Simulation summary

1. reduced-density amorphous InGaZnO₄ (ρ = 4.75 g cm⁻³), O atom (neighbours Zn at 1.86 Å (which has 4 O), Zn at 1.91 Å (4 O), In at 2.05 Å (3 O); 5.09 Å from the defect) at an O vacancy holding one H (charge 0; as H on metal; the missing O was bonded to 1 Ga and 2 Zn; nearest metals Ga at 1.7 Å, Zn at 2.8 Å, Zn at 2.8 Å, In at 3.0 Å and In at 3.6 Å): r2SCAN meta-GGA (remark: not checked against measurements; a learned potential made the glass; this form is never the stable one in HSE06) ¹⁷O isotropic hyperfine coupling constant -57.9 MHz, smallest-magnitude ¹⁷O A-tensor principal component -46.3 MHz, principal ¹⁷O hyperfine coupling constant of intermediate magnitude -46.9 MHz, largest-magnitude ¹⁷O A-tensor principal component -80.5 MHz